Computed values

Task: estimate the PBEsol result for monoclinic (P21/c) ZrO2 with Ba on 6.25% of the cation sites and Nb on 12.5% of the cation sites (stress-free, one quasi-random Zr26Nb4Ba2O64 cell) (remark: not checked against measurements).
Answer: smallest pseudocubic lattice constant 5.171 Å, intermediate pseudocubic lattice parameter 5.230 Å and longest pseudocubic lattice parameter 5.305 Å

Q: What does PBEsol on r2SCAN geometries give for Au on Ru's site in amorphous Ru72B28 (mean over sites) (remark: the same calculation in r2SCAN missed its lab check; a learned potential made the glass; some hops end in hardly any well; some hops differ from the host atom's; sites were chosen for an easy hop of the host's atom)?
A: The E_a(vacancy hop) − E_a(Ru self-hop), from barrier difference minus vacancy binding is -0.81 eV.

Q: What does r²SCAN give for one excess Sc atom in hydrogenated a-SiN at 20 at.% H (charge state q = +1, arithmetic mean over cells) (remark: the glass is a bond-switching model)?
A: The Bader charge of Sc at the transition state of migration is 1.79 e, the total spin magnetic moment at the top of the migration barrier is 0.0 μB, the closest-atom distance from Sc in the transition-state configuration for migration is 1.84 Å and the strain energy of the amorphous host at the migration saddle point is 5.99 eV.

Q: What does DD-r2SCAN give for the (Be_Ga–H_i) defect complex in β-gallium oxide (charge-state-specific ground-state geometry) (remark: not checked against measurements)?
A: The P_min (q = 0), lowest principal value of the elastic dipole tensor P_ij (P > 0 for expansion) is -9.9 eV, the P_2 (q = 0), elastic dipole tensor eigenvalue with P_1 ≤ P_2 ≤ P_3 (positive for expansion) is -9.2 eV and the elastic dipole tensor, max. principal value (q = 0, > 0 for expansion) is -3.5 eV.

Q: What does r²SCAN give for an In atom (with a share of the trapped electrons; neighbours O at 2.06, 2.09 and 2.15 Å; nearest metal In at 2.92 Å; 1.46 Å from the defect) at an O vacancy (charge 0; the missing O was bonded to 3 In and 1 Ga; nearest metals In at 1.5 Å, Ga at 1.8 Å, In at 2.3 Å, In at 2.4 Å and Zn at 3.0 Å) in amorphous In-Ga-Zn-O (In:Ga:Zn = 3:1:2) (remark: such values missed their lab check, which had only other elements; a learned potential made the glass; it may ionize in a larger cell)?
A: The nuclear quadrupole interaction constant C_Q(¹¹⁵In) is 224 MHz and the asymmetry η_Q of the quadrupole coupling tensor is 0.41.

Task: estimate the HSE06 result for interstitial O near the interface in model 2 of a-SiO2 on a-InGaZnO4 (5.1 Å into the amorphous SiO2 from interface 1, bonded to 2 Si at charge 0, Fermi level at the VBM of amorphous InGaZnO4, against O2 molecules) (remark: one site in one model; the defect moves or rebonds away from this site; not checked against measurements).
Answer: formation energy (q = 0) 1.03 eV

Q: What does rev-vdW-DF2 give for Hf/N-terminated HfN(100) with adsorbed Hf(NH2)(HI)I (remark: this method missed its lab check; some starts fell apart, so it may be short-lived)?
A: The E_f (vs. Hf(s), HI(g), NH3(g), H2(g)) is -3.74 eV.

Q: What does r2SCAN+rVV10 on r2SCAN geometries give for one impact of a neutral 5 eV F atom on Si(100)-(2×1), with one F on each dimer atom (incident along the normal, aimed at a point 0.1 Å from the highest Si atom, on a line that passes 0.59 Å from F 1.5 Å above the top and 0.10 Å from Si at the top, slab at 0 K) (remark: not checked against measurements; one trajectory, not a mean)?
A: The ΔE_lasting = E(relaxed slab with F) + E(whatever left it, at rest) − E(untouched slab) − E(free F) is -3.96 eV.